Simulation summary

| formula | symmetry | case | functional | remark | workfunction [eV] |
|---|---|---|---|---|---|
| (010) Sn3GaPt2Ca2 surface | Cm | 4.4 Å thick film | DFT (PBEsol) | - | 3.91 |
| (001) Cr2Ti2C3 surface | C2/m | 14.4 Å thick film | r2SCAN meta-GGA | doubtful: the cells may be in different spin or electronic states, so their differences needn't come from the stated change | 3.90 |
| Zr2AsN | P4/mmm | (110) surface, 5.0 Å film | rev-vdW-DF2 | - | 4.04 |
| Ca2Pd3 | - | (110) film, about 9 Å thick, with Ba for the outermost Ca | r2SCAN meta-GGA | - | 2.61 |
| (10-10) Au2Nb surface | P6/mmm | 8.0 Å thick film | DFT-LDA | - | 5.59 |
| (11-20) AgNiF2 surface | R-3m | 7.3 Å thick film | HSE06 hybrid DFT | doubtful | 3.32 |
| GdCuCd | P-62m | (10-10) surface, 12.8 Å film | HSE06 hybrid DFT | - | 3.19 |
| (110) PdLa3 surface | Cmcm | 11.0 Å thick film | HSE06 hybrid DFT | - | 2.64 |
| Mo3TaS4Se4 | - | two-dimensional (2D) nanosheet | HSE06 hybrid DFT | doubtful | 5.65 |
| (010) Ti5ZrC6 surface | C2/m | 9.3 Å thick film | HSE06 hybrid DFT | - | 3.90 |
| (11-20) Au6SrGe surface | R-3m | 17.1 Å thick film | HSE06 hybrid DFT | - | 4.70 |
| (101) NiZr4P surface | P4/mcc | 4.1 Å thick film | DFT (PBEsol) | - | 3.63 |